Calculated properties

When InAlB2N4 (space group I-42m) is calculated with r²SCAN, the elastic stiffness coefficient c33 is 465.1 GPa, the elastic stiffness coefficient c44 is 159.8 GPa, the ν (Hill average) is 0.251, the estimated Vickers hardness (empirical correlation) is 22.09 GPa, the longitudinal sound speed in the polycrystalline material is 9.344 km/s and the vt (polycrystal) is 5.386 km/s.

We ran r²SCAN on Sr2In6Si (space group P-3m1, No. 164) and found that its elastic stiffness coefficient c33 is 70.28 GPa, its elastic stiffness coefficient c44 is 20.51 GPa, its ν (Hill average) is 0.299, its longitudinal sound speed in the polycrystalline material is 3.373 km/s, its vt (polycrystal) is 1.806 km/s and its elastic Debye temperature θD is 199.7 K.

We ran r²SCAN on Zr3RhFe2Al3 (space group P-62m) and found that its elastic stiffness coefficient c33 is 180.3 GPa, its elastic stiffness coefficient c44 is 87.36 GPa, its ν (Hill average) is 0.332, its longitudinal sound speed in the polycrystalline material is 5.947 km/s, its vt (polycrystal) is 2.984 km/s and its elastic Debye temperature θD is 394.4 K.

We ran r²SCAN on CaTlO6I (space group P312) (on the lattice of BaTlO6I) and found that its elastic stiffness coefficient c33 is 46.82 GPa, its elastic stiffness coefficient c44 is 4.39 GPa and its ν (Hill average) is 0.412.

When ScRuC2 (space group P4/nmm, No. 129) is calculated with HSE06, the elastic stiffness coefficient c33 is 365.6 GPa, the elastic stiffness coefficient c44 is 54.33 GPa, the ν (Hill average) is 0.390, the longitudinal sound speed in the polycrystalline material is 6.830 km/s, the vt (polycrystal) is 2.898 km/s and the elastic Debye temperature θD is 431.9 K.

We ran r²SCAN on Sr4ZnCdSn4O2S12 (space group P-4, No. 81) (lattice fixed to that of Sr4ZnCdGe4O2S12) and found that its elastic stiffness coefficient c33 is 105.4 GPa, its elastic stiffness coefficient c44 is 15.75 GPa, its ν (Hill average) is 0.350, its longitudinal sound speed in the polycrystalline material is 4.622 km/s, its vt (polycrystal) is 2.219 km/s and its elastic Debye temperature θD is 258.7 K.

We ran HSE06 on RuNi3Al4 (space group P4/mmm, No. 123) and found that its elastic stiffness coefficient c33 is 263.7 GPa, its elastic stiffness coefficient c44 is 126.1 GPa, its ν (Hill average) is 0.277, its longitudinal sound speed in the polycrystalline material is 6.915 km/s, its vt (polycrystal) is 3.843 km/s and its elastic Debye temperature θD is 554.8 K.

We ran r²SCAN on CaSnCl6 (space group R-3, No. 148) and found that its elastic stiffness coefficient c33 is 45.68 GPa, its elastic stiffness coefficient c44 is 20.28 GPa, its ν (Hill average) is 0.248, its longitudinal sound speed in the polycrystalline material is 3.755 km/s, its vt (polycrystal) is 2.173 km/s and its elastic Debye temperature θD is 240.9 K.